DFT results

Task: estimate the r2SCAN+SOC result for Na2BaCeSe4 [P2/m].
Answer: r2SCAN+SOC band gap 0.65 eV

Q: What does r2SCAN+SOC give for Cs2ZnPb [Cmcm]?
A: The r2SCAN+SOC band gap is 0.70 eV.

Q: What does r2SCAN+SOC give for Rb2K3NpO6 [C2/m]?
A: The r2SCAN+SOC band gap is 1.26 eV.

Q: What does r2SCAN+SOC give for Li4Ra3P4 [Immm]?
A: The r2SCAN+SOC band gap is 0.66 eV.

Task: estimate the r2SCAN+SOC result for LiZn4As3 [R-3m].
Answer: r2SCAN+SOC band gap 0.26 eV

Task: estimate the r2SCAN+SOC result for C6H10S [C2/c].
Answer: r2SCAN+SOC band gap 3.77 eV

Q: What does r2SCAN+SOC give for SnTeS4 [C2/m, monoclinic]?
A: The r2SCAN+SOC band gap is 0.76 eV.

Task: estimate the r2SCAN+SOC result for Li2PbBeO4 [I-4].
Answer: r2SCAN+SOC band gap 2.08 eV

Task: estimate the r2SCAN+SOC result for ordered Ba0.25Ca0.75Se [P4/mmm, tetragonal].
Answer: r2SCAN+SOC band gap 2.19 eV

Task: estimate the r2SCAN+SOC result for C6H2Ag2N2O4 [P43, tetragonal].
Answer: r2SCAN+SOC band gap 1.66 eV

Task: estimate the r2SCAN+SOC result for ordered Rb0.5Na0.5I [R-3m, rhombohedral].
Answer: r2SCAN+SOC band gap 4.08 eV

Task: estimate the r2SCAN+SOC result for the sodium lithium telluride NaLiTe [Pnma, orthorhombic].
Answer: r2SCAN+SOC band gap 2.94 eV

Task: estimate the r2SCAN+SOC result for C11H10MoNO4Pt [P-1, triclinic].
Answer: r2SCAN+SOC band gap 1.87 eV

Q: What does r2SCAN+SOC give for Ca8AsP3Br4 [R-3m, rhombohedral]?
A: The r2SCAN+SOC band gap is 1.75 eV.

Q: What does r2SCAN+SOC give for potassium beryllium phosphate [Pna21, orthorhombic]?
A: The r2SCAN+SOC band gap is 6.07 eV.

Q: What does r2SCAN+SOC give for CuAu-I Ga0.5Al0.5As?
A: The r2SCAN+SOC band gap is 1.37 eV.

Q: What does r2SCAN+SOC give for the silver bismuth oxide AgBiO2 [P63/mmc, hexagonal]?
A: The r2SCAN+SOC band gap is 0.60 eV.

Task: estimate the r2SCAN+SOC result for ordered Ba0.25Sr0.25Ca0.5Cl2 [P2/m, monoclinic].
Answer: r2SCAN+SOC band gap 5.89 eV

Q: What does r2SCAN+SOC give for C18H24N4O8S2 [P-1, triclinic]?
A: The r2SCAN+SOC band gap is 3.36 eV.

Q: What does r2SCAN+SOC give for CaGe3S4 [Pm, monoclinic]?
A: The r2SCAN+SOC band gap is 0.84 eV.

Task: estimate the r2SCAN+SOC result for the cesium barium lead sulfide Cs2BaPb2S4 [C2/m, monoclinic].
Answer: r2SCAN+SOC band gap 1.49 eV

Q: What does r2SCAN+SOC give for the lithium barium bismuth phosphide Li2Ba2BiP [P-6m2, hexagonal]?
A: The r2SCAN+SOC band gap is 0.50 eV.

Q: What does r2SCAN+SOC give for Ag2PbSeS [I4cm]?
A: The r2SCAN+SOC band gap is 0.30 eV.

Q: What does r2SCAN+SOC give for the lithium lanthanum neptunium oxide Li2LaNpO6 [R-3, rhombohedral]?
A: The r2SCAN+SOC band gap is 1.14 eV.

Task: estimate the r2SCAN+SOC result for NH4Sn(SO4)F [P21/c, monoclinic].
Answer: r2SCAN+SOC band gap 4.50 eV

Q: What does r2SCAN+SOC give for Y6PdBr10 [P-1]?
A: The r2SCAN+SOC band gap is 0.45 eV.

Task: estimate the r2SCAN+SOC result for YBiGeO5 [Pbca].
Answer: r2SCAN+SOC band gap 3.74 eV

Task: estimate the r2SCAN+SOC result for TlSnCl3 [R-3].
Answer: r2SCAN+SOC band gap 3.49 eV

Task: estimate the r2SCAN+SOC result for Cd3O2Cl2 [P21/c, monoclinic].
Answer: r2SCAN+SOC band gap 1.78 eV

Task: estimate the r2SCAN+SOC result for C4H8ClN [P21/c, monoclinic].
Answer: r2SCAN+SOC band gap 5.85 eV

Q: What does r2SCAN+SOC give for the calcium tin oxide CaSn2O3 [Pnma, orthorhombic]?
A: The r2SCAN+SOC band gap is 1.71 eV.

Task: estimate the r2SCAN+SOC result for Na8As2S [C2/m, monoclinic].
Answer: r2SCAN+SOC band gap 0.70 eV